DFT results

Formula; Space group; Case; Method; Binding energy of the lowest zero-momentum exciton [eV]; E_opt (first bright exciton) [eV]; 589 nm refractive index with excitonic contributions included
RbCsHCl; R3m; biaxially strained by +1.6% in the (0001) plane, cell otherwise fixed; G0W0+BSE; 1.272; 4.450; 1.704
MgCa2F6; P-31m; +3% uniaxial strain along [0001], other dimensions held; HSE06+BSE; 1.562; 7.421; 1.505
Sc2SbAsO6; R3m; -; HSE06+BSE; 0.604; 4.784; 2.192
CsHS; R3m; -; HSE06+BSE; 0.887; 3.347; 1.896